Computed values

When rock-salt rubidium hydride(110) surface (space group No. 225) (thickness t = 6.3 Å) is calculated with PBE+D3(BJ), the electron affinity is 1.13 eV.
When Al2InSb3(100) surface (space group No. 44) (thickness t = 8.9 Å) is calculated with r²SCAN+D3(BJ), the electron affinity is 3.94 eV.
When ordered Hf0.5Ti0.5O2(100) surface (space group No. 119) (thickness t = 3.9 Å) is calculated with WC, the electron affinity is 3.42 eV.
We ran r2SCAN on a sheet of Sn6TeSSe10 (remark: doubtful) and found that its electron affinity is 5.25 eV.
When a nanosheet of rhombohedral bismuth triselenide (2-layer) is calculated with LDA, the electron affinity is 5.42 eV.
We ran HSE06@PBE on the (010) surface of Ta2O5 (space group Pmmn) (6.5 Å film) and found that its electron affinity is 3.04 eV. Experiment gives Ta2O5 (phase not stated) an electron affinity of 3.3 eV.
When ordered In0.5Ga0.5Sb(100) surface (space group No. 31) (thickness t = 8.9 Å) is calculated with PBE, the electron affinity is 3.77 eV.
We ran HSE06@PBE on Al2GaPAs2(11-20) surface (space group No. 156) (thickness t = 5.9 Å) and found that its electron affinity is 4.81 eV.
We ran RPBE on the (001) facet of lithium hydride (LiH) (space group No. 225) (thickness t = 22.1 Å) and found that its electron affinity is 1.51 eV.
When 2H-aluminium nitride(10-10) surface (thickness t = 8.1 Å) is calculated with revTPSS, the electron affinity is 2.94 eV. Experiment gives AlN (wurtzite, P63mc) an electron affinity of 1.9 eV (298 K).
We ran PBE+D3(BJ) on a nanosheet of indium sulphide (In2S3) (space group No. 166) (2-layer) and found that its electron affinity is 5.85 eV.
When PbMgO3(11-20) surface (space group No. 161) (thickness t = 8.1 Å) is calculated with LDA, the electron affinity is 6.48 eV.